Simulation summary

DFT (PBEsol) gives CsLaTl2I6 (cesium lanthanum thallium iodide) (space group R3, no. 146) a formation energy of -1.32 eV/atom.

DFT (PBEsol) predicts that zinc metagermanate (space group C2/m, no. 12) has a formation energy of -1.60 eV/atom.